Calculated properties

superlattice of alternating (001) layers of anatase TiO2 and SnO2, 5 and 1 cation planes in turn, stress-free, space group I-4m2; DD-PBE0 on r2SCAN+rVV10 geometries (remark: not checked against measurements); theoretical band gap: 3.53 eV
the reaction Rh(EtCp)(chd)* + O* → Rh(cyclo[C(CHCH3)CHCHCHCH])(chd)* + OH* on Rh(100), chd: 1,3-cyclohexadiene; RPBE//rev-vdW-DF2 (remark: this method puts whole depositions too far uphill; a bond is so stretched that an adsorbate may be little more than its pieces; an adsorbate's ring lies on the surface, and has nearly left its metal); reaction energy (each species adsorbed separately): -2.00 eV
uncovered monoclinic HfO2 (-111), ligand transfer O* + SiF4 → O-SiF3* + F*, which hands F to a top Hf atom (originally bonded to 6 O), 1.31 nm² cell; RPBE//r2SCAN+rVV10 (remark: not checked against measurements; a higher saddle may lie on the way; the saddle covers only a later part of the step); activation barrier (from the adsorbed state): -0.02 eV; transition-state energy (relative to the separated reactants): -0.50 eV
interstitial H near the interfaces of the HfO2/SiO2/Si(001) structure, 1.3 Å into the amorphous SiO2 from interface 1, the upper (001) face of Si against SiO2, bonded to 1 Si at charge +1, bonded to 1 Si at charge -1; r2SCAN (remark: one site in one model; a metastable level in HSE06; its rebonding leaves an atom further out short of a bond; not converged with the cell's size; the same calculation in HSE06 missed its lab check); transition level above valence band of Si (+1/0): 0.17 eV
bond-breaking attack by aqueous HF, with H3O⁺ present, on the Ge–O bond of the Ge-silicate model cluster GeF3–OSi(OH)3, 3 further explicit waters, etchant at 1 mol/L, its parts already together, associative path; ωB97M-V/SMD//B3LYP-D4 (remark: this method missed its lab check; no saddle was found, so a constrained structure stands in for it); electronic energy of the first transition state relative to the separated reactants (Ge-F forms and H transfer): -45.6 kJ/mol
adsorbed H2 on the ruthenium (0001) surface already bearing 2.5 methylcyclopentadienyl groups per square nanometer, 1.59 nm² cell; r2SCAN+rVV10//rev-vdW-DF2 (remark: the same calculation in rev-vdW-DF2 missed its lab check on clean surfaces; an adsorbed state may be short-lived; it may split as it lands; the clean surface's cell may differ in width); change in adsorption energy from the clean surface (positive if weaker): 0.16 eV
A-lanthanum oxide, nitrogen–aluminum complex (N(O)–Al(La)), charge 0, spin 1/2, on the O site with 6 La at a mean 2.73 Å, about Cs symmetry, nucleus: Al with 4 O at 1.79 to 1.81 Å, part of the defect, 3.57 Å from the atom with the most spin; HSE06 (remark: this charge is never the stable one); quadrupole coupling eQVzz/h of ²⁷Al: 8.62 MHz; field-gradient asymmetry η: 0.05; net spin on the atom (in its Voronoi cell): -0.001 electrons
CH2OH(ads) on CO-precovered Ir(111) with a CO areal density of 3.9 × 10^14 cm⁻², 1.03 nm² cell; rev-vdW-DF2; net Bader charge on the adsorbate: -0.07 e; work function change on adsorption: -0.40 eV; highest harmonic wavenumber of the adsorbate: 3560 cm-1
zinc-blende gallium arsenide (F-43m), oxygen–boron complex (O(As)–B(Ga)), charge 0, spin 1/2, about C3v symmetry, nucleus: Ga with 4 As at 2.45 to 2.47 Å, 3.61 Å from the atom with the most spin, mean of 3 alike; r2SCAN on HSE06 geometries (remark: this charge is never the stable one); net spin on the atom (in its Voronoi cell): 0.040 electrons
second transition state in the aqueous cleavage of the Si-N bond of Si(CH2SiH3)(OH)2-NHSiH3 (a cluster model of SiCN) by F⁻ with NH4⁺, 3 further explicit waters, etchant at 1 mol/L, its parts already together, associative path; at this point: H transfer; ωB97M-V/SMD//B3LYP-D4; Si-N Wiberg bond order (bond to the leaving group): 0.51; intrinsic atomic orbital charge on the central Si: 1.76 e; intrinsic atomic orbital charge on the leaving N: -1.06 e
RbNbO3 with the perovskite structure, stress-free, space group Amm2, pseudocubic axes a ≤ b ≤ c; r2SCAN+rVV10 (remark: not checked against measurements; the perovskite cell is probably only metastable; the soft mode is very sensitive to the pseudopotentials; the cell is polar, so this may be a frozen ferroelectric's response; one mode may be slightly unstable); ionic polarization from formal charges: 31.6 μC/cm²
originally adsorbate-free diamond(100) with rows of non-buckled dimers in 2×1 order, with 15.8 Cl nm⁻² added by adsorption, 1.01 nm² cell; rev-vdW-DF2//r2SCAN+rVV10 (remark: a rebuilt layer, which a real surface needn't reach; r2SCAN+rVV10 missed its lab check on level shifts; r2SCAN+rVV10's magnetism here may be an artefact); shift of the vacuum level from the unmodified surface (against the potential deep in the slab): -0.09 eV
intermediate in the aqueous cleavage of the Si-H bond of SiH2(CH3)-H (a cluster model of hydrogen-rich SiC or SiCO) by F⁻, 3 further explicit waters, etchant at 1 mol/L, associative path; at this point: adduct; ωB97M-V/SMD//B3LYP-D4; Si-H Wiberg bond order (bond to the leaving group): 0.76; intrinsic atomic orbital charge on the central Si: 0.89 e; intrinsic atomic orbital charge on the leaving H: -0.31 e; Si-F Wiberg bond order (new bond): 0.27
a single V adatom on 4H-SiC(0001), with one H on each top Si atom; r2SCAN+rVV10; distance to the nearest H atom (at its lowest site): 1.92 Å; height above the clean surface's outermost atom (at its lowest site): 0.26 Å; Bader charge (at its lowest site): 0.63 e; magnitude of its Hirshfeld spin moment (at its lowest site): 3.70 μB
bare TiN(100), ordered monolayer of the carboxylic acid C19H38O2 (R-COOH → RCOO* + ½ H2, R = octadecyl), 4.48 molecules per nm², 2 per cell; BEEF-vdW on rev-vdW-DF2 geometries (remark: not checked against measurements); reaction energy per molecule (from the uncoated surface and the gas, negative if favourable): -3.41 eV; work function of the uncoated surface: 3.14 eV
gas-phase abstraction Ru(chd)(CO)3 + O → Ru(cyclo[CH2CHCHCHCHCH])(CO)3 + OH, chd: 1,3-cyclohexadiene; transition-state theory with Eckart tunneling on PBE0-D3(BJ)//ωB97X-D3(BJ) (remark: not checked against measurements; in ωB97M-V at 300 °C it's limited by collisions, so only an upper bound; a far lower saddle may exist; overstated, as the saddle lies below the reactants; the pair may be trapped as a complex; a second search found a slower path, over a saddle); log10 of the rate constant in cm³ molecule⁻¹ s⁻¹ (100 °C, high-pressure limit): -9.2; log10 of the rate constant in cm³ molecule⁻¹ s⁻¹ (200 °C, high-pressure limit): -9.2; log10 of the rate constant in cm³ molecule⁻¹ s⁻¹ (300 °C, high-pressure limit): -9.2; log10 of the rate constant in cm³ molecule⁻¹ s⁻¹ (400 °C, high-pressure limit): -9.1
BP (F-43m) at 6.25% C occupancy of the P site (2.7×10²¹ C atoms per cm³), periodic array of neutral dopants, at the undoped r2SCAN lattice; r2SCAN (remark: not checked against measurements); change from spin-orbit coupling in the Fermi level's depth in the band (undoped host with as many holes in rigid bands): 0.014 eV
atomic Ir on a single ZrS2 sheet (1T polytype, isolated adatom); transition-state theory on rev-vdW-DF2 (remark: the same calculation in r2SCAN+rVV10 missed its lab check on barriers; the prefactor is assumed, and may be tenfold off); rate per path of hopping in the easiest direction (25 °C): 1200 s⁻¹; rate per path of hopping in the easiest direction (100 °C): 140000 s⁻¹; rate per path of hopping in the easiest direction (250 °C): 3.2e+07 s⁻¹; rate per path of hopping in the easiest direction (400 °C): 7.1e+08 s⁻¹
amorphous gallium-zinc oxide (1:5 Ga:Zn), O atom (neighbours Ga at 1.84 Å (which has 4 O), Zn at 1.90 Å (3 O), Zn at 1.95 Å (4 O); 2.86 Å from the defect) at an O vacancy (charge 0; the missing O was bonded to 4 Zn; nearest metals Zn at 1.6 Å, Zn at 1.7 Å, Zn at 1.7 Å, Zn at 2.0 Å and Zn at 3.1 Å); LAK with a full core hole on r2SCAN geometries (remark: such values missed their lab check; a learned potential made the glass); shift of the onset of the O K-edge absorption (relative to the same atom without the defect): -0.20 eV; shift of the centroid of the O K-edge absorption (relative to the same atom without the defect): -0.01 eV
amorphous indium-zinc oxide (1:2 In:Zn), O atom (neighbours Zn at 1.97 Å (which has 4 O), Zn at 2.05 Å (4 O), Zn at 2.07 Å (5 O), In at 2.10 Å (6 O)), defect-free, quenched sample 5; r2SCAN (remark: not checked against measurements; a learned potential made the glass); initial-state O 1s binding-energy shift (relative to its element's mean in the defect-free film): -0.33 eV
H-terminated Si(111) (one H per surface Si) after addition of 1.7 HF per nm², recoil ejection of Si(SiH)F2 from the surface, kick along the outward normal to the group Si(SiH)F2 as a whole, which has 3 Si-Si bonds to the surface and whose Si lies 2.98 Å below the highest atom, 1.15 nm² cell at 0 K, one trajectory after a recoil of 24.88 eV; r2SCAN molecular dynamics; magnetic moment within the Si(SiH)F2's atomic spheres (at 63.56 fs): 0.21 μB; magnetic moment within the Si(SiH)F2's atomic spheres (at 74.91 fs): 0.22 μB
Cl at the coincidence interface of W(001) with TiN(001), one solute atom per 0.80 nm², matched at 8:9 surface cells, rotated by 45°, TiN strained by -0.2% and -0.2%; r2SCAN (remark: not checked against measurements; an idealized interface, with no sites tried inside the TiN); segregation energy from a substitutional site in bulk W (negative if bound) (most stable site): -4.16 eV
bare C54-TiSi2(001), surface Si atom (bonded to Si and Ti, and to N and Co of the adsorbate; 0.3 Å above the adsorbate-free surface's top heavy atom) beside reacted Co(CO)3(NO) (split into C3CoO3 (on Si and Ti), N (on Si and Ti) and O (on Si and Ti)), coverage 0.64 per nm²; r2SCAN+rVV10 (remark: the thin slab distorts; the surface is metastable, as it has a lower form; other products may be lower); bond length Si-Si: 2.52 Å; bond length Si-Ti: 2.58 Å; bond length Si-N (to the adsorbate): 1.76 Å; bond length Si-Co (to the adsorbate): 2.30 Å
BP (F-43m) with C on 1.56% of the P sites (6.7×10²⁰ cm⁻³), periodic array of neutral dopants, at the undoped r2SCAN lattice; r2SCAN (remark: the same calculation in HSE06 missed its lab check); change from spin-orbit coupling in the optical effective mass (undoped host with as many holes in rigid bands): 2 %